1. OH/H-terminated Si(100)-(2×1) (one of each per dimer, all OH on the same side of the dimer row), band of the bend of SiH bonded to three Si (4 modes per cell) at the reacting site before the step O-H* + MoO2Cl2 → O-MoO2Cl* + HCl, 1.2 nm² cell: DFT-PBEsol (remark: not checked against measurements) IR intensity per cell from the dynamic dipole normal to the surface 0.4 km/mol
2. hydroxylated α-Al2O3(0001) slab bearing 15.3 bridging OH per square nanometer of surface, band of the bend of OH bonded to two Al (mixed with the Al-O stretch of OH bonded to two Al; the 5th highest in wavenumber of 5 such; 2 modes per cell) at the reacting site after the step O-H* + MoCl5 → O-MoCl4* + HCl, 1.4 nm² cell: rev-vdW-DF2 (remark: not checked against measurements; the product may have lower forms; less sure, as it couples to atoms that were held) IR intensity per cell from the dynamic dipole normal to the surface 22 km/mol
3. (0001) surface of β-Si3N4 bearing 6.0 OH and 6.0 NH per square nanometer, band of the Si-O stretch of OH bonded to Si (mixed with the antisymmetric Si-N stretch of NH bonded to two Si; motion of the slab's own bonds; 15 modes per cell), 1.5 nm² cell: DFT-PBEsol (remark: not checked against measurements; rough, from few k-points) per-cell infrared absorption intensity summed over x and y in the surface plane 4400 km/mol
4. hydroxylated (-111) face of monoclinic-phase HfO2 with singly coordinated OH at 2.3 nm⁻² and bridging OH at 2.3 nm⁻², band of the symmetric C-H stretch of CH3 bonded to Si (3 modes per cell) at the reacting site after the step O-H* + SiMe3Cl → O-SiMe3* + HCl, 1.3 nm² cell: DFT-PBEsol (remark: not checked against measurements; the product may have lower forms) IR intensity per cell from the dynamic dipole normal to the surface 1.3 km/mol
5. α-cristobalite SiO2(101) with 4.9 single silanols per nm², band of the bend of OH bonded to Si (the 3rd highest in wavenumber of 3 such; one mode per cell) at the reacting site after the step O-H* + SiMe2(NMe2)2 → O-SiMe2(NMe2)* + HNMe2, 1.6 nm² cell: rev-vdW-DF2 (remark: not checked against measurements; the product may have lower forms) IR intensity per cell from the dynamic dipole normal to the surface 0.1 km/mol
6. Si0.5Ge0.5(100)-(2×1):H (one H bonded to each dimer atom), band of the antisymmetric Hf-Cl stretch of Cl bonded to Hf (2 modes per cell) at the reacting site after the step Si-H* + HfCl4 → Si-HfCl3* + HCl, 1.2 nm² cell: DFT-PBEsol (remark: not checked against measurements; one random arrangement of the alloy; the product may have lower forms; rough, from few k-points) per-cell infrared absorption intensity summed over x and y in the surface plane 180 km/mol
7. clean Ge(001)-2×1, band of the Ge-H stretch of GeH bonded to three Ge (one mode per cell) at the reacting site after the step Si2H6(g) → Si2H5* + H* (at neighbouring atoms of two dimers in one row (bare Ge and bare Ge)), 2.6 nm² cell: r2SCAN+rVV10 (remark: not checked against measurements; this method's intensities are noisy on Si and Ge, and weak ones by twofold or more; the product may have lower forms) IR intensity per cell from the dynamic dipole normal to the surface 23 km/mol
8. bare AlN(10-10), band of the rock of CH3 bonded to N (the 2nd highest in wavenumber of 4 such; one mode per cell) at the reacting site after the step SiMe3(NMe2) → SiMe3* + NMe2*, 0.9 nm² cell: DFT-PBEsol (remark: not checked against measurements; the product may have lower forms) IR intensity per cell from the dynamic dipole normal to the surface 0.8 km/mol
9. pristine Ru(0001), band of the symmetric C-H stretch of CH2 bonded to C and S (one mode per cell) at the reacting site after the step EtSH → SEt* + H* (EtSH dissociates at a bond to H), 1.0 nm² cell: rev-vdW-DF2 (remark: not checked against measurements; the product may have lower forms) IR intensity per cell from the dynamic dipole normal to the surface 0.1 km/mol
10. 4H-SiC(0001), with one OH on each top Si atom, band of the rock of CH3 bonded to Si (mixed with the Si-O stretch of OH bonded to Si; the highest in wavenumber of 3 such; 4 modes per cell) at the reacting site after the step O-H* + SiMe3(NMe2) → O-SiMe3* + HNMe2, 1.0 nm² cell: r2SCAN+rVV10 (remark: not checked against measurements; an idealized termination; the product may have lower forms) IR intensity per cell from the dynamic dipole normal to the surface 70 km/mol
11. GaN(0001), with NH2 on three in four of the top Ga atoms and NH3 on the rest, band of the rock of NH2 bonded to Ga (mixed with the wag of NH2 bonded to Ga; the 3rd highest in wavenumber of 3 such; 2 modes per cell), 1.0 nm² cell: r2SCAN+rVV10 (remark: not checked against measurements; the slab has an unscreened polarization field) IR intensity per cell from the dynamic dipole normal to the surface 0.0 km/mol
12. amorphous InGaZnO4 with 6.9 OH per nm², band of the O-H stretch of OH bonded to Ga (one mode per cell), 1.2 nm² cell: DFT-PBEsol (remark: not checked against measurements; one small patch, and a learned potential made the glass; rough, from few k-points) per-cell infrared absorption intensity summed over x and y in the surface plane 16 km/mol